DFT results

a free-standing (001) film of 6 cation layers cut from tetragonal (P42/nmc) HfO2, indexed on a 3.6 × 3.6 × 5.2 Å cell, with 3 H2O taken up on each face per 25 Å² cell / r2SCAN+rVV10 (remark: not checked against measurements; the film left that phase as it relaxed, and what it became depends on the search; some molecules are loosely bound and turn easily; sensitive to the arrangement of H) / cation layer 1–2 spacing (numbering from the higher-E_vac side): 2.668 angstrom / cation layer 2–3 spacing (numbering from the higher-E_vac side): 2.654 angstrom / cation layer 3–4 spacing (numbering from the higher-E_vac side): 2.654 angstrom / cation layer 4–5 spacing (numbering from the higher-E_vac side): 2.654 angstrom / cation layer 5–6 spacing (numbering from the higher-E_vac side): 2.667 angstrom